tetragonal AuSb₂Sn [#122]; r²SCAN; density of states N(E) averaged over approximately EF ± 0.4 eV: 0.431 states/eV per atom
monoclinic AlGa₄In [#12]; PET-OMAD-S (machine-learned potential); volume per atom: 19.3 Å3/atom
CaGa4 [I4/mmm], (100) surface, 10.8 Å film; BEEF-vdW (remark: doubtful); density of states N(E) averaged over approximately EF ± 0.2 eV: 0.356 states/eV per atom
1T-VS2 [P-3m1], Ag substituting for V, 1 in 9; BEEF-vdW; density of states N(E) averaged over approximately EF ± 0.4 eV: 0.651 states/eV per atom; spin polarization ratio near the Fermi energy: 29.02 %; total spin magnetic moment of the cell: 6.042 μ_B; maximum local spin moment: 0.965 μ_B
monoclinic Ge₄LuSc₃ [#8]; r²SCAN; transverse elastic wave velocity in the polycrystal: 3.142 km s⁻¹; Debye temperature (elastic): 384.6 K
tetragonal H₄KMgRb [#107], neutral potassium vacancy, 63-atom cell, from the pure elements; GGA-PBEsol; formation energy E_f: 3.12 eV
orthorhombic Al₂BaPdPt [#67], (110) face, 8.9 Å film; HISS; work function: 3.22 eV
orthorhombic As₂SSc₃ [#71], (010) face, 10.7 Å film; AM05 (remark: doubtful: it includes the strain energy of another functional's geometry); γ_surf: 0.70 J m-2
monoclinic Ag₂Au₇In₂ [#12]; r²SCAN; volume per atom: 19.3 Å3/atom
LaCo2Ga5 [Immm], (100) surface, 9.9 Å film; r²SCAN; nearest-neighbor distance averaged over all atoms: 2.436 angstrom; film thickness measured between the outermost atomic centers: 8.327 angstrom; shortest interatomic distance: 2.262 angstrom
Cd2HgS2Se [Cmc21]; GGA-PBEsol; transverse elastic wave velocity in the polycrystal: 1.629 km s⁻¹; Debye temperature (elastic): 184.6 K
orthorhombic BaCu₃O₄ [#65], bismuth atom occupying a copper lattice site (site 2 of 2), 1 in 12; r²SCAN (remark: doubtful: the moment doesn't fit the electron count, so bands are partly filled on this k-mesh); theoretical largest gap near EF: 0.425 eV; theoretical energy gap between occupied and unoccupied states: 0.000 eV